Simulation summary

| compound | case | functional | remark | result |
|---|---|---|---|---|
| SF6 adsorbed on bare amorphous InGaZnO4 | coverage 0.86 per nm², intact | r²SCAN+rVV10 | one small patch, and a learned potential made the glass | shortest F-Zn bond length between adsorbate and surface 2.39 Å; maximum adsorption-induced S–F bond length change 0.036 Å |
| MoF6 adsorbed on fluorinated wurtzite ZnO(10-10), with 11.9 F per nm² | coverage 0.75 per nm², intact | r²SCAN+rVV10 | partly dissociated, with a bond stretched by over 18%; the surface is metastable, as it has a lower form; at best metastable, as a reacted form is lower in r2SCAN+rVV10; a bond of the surface opens | shortest F-Zn bond length between adsorbate and surface 2.02 Å; shortest Mo-O bond length between adsorbate and surface 1.70 Å; maximum adsorption-induced Mo–F bond length change 0.432 Å |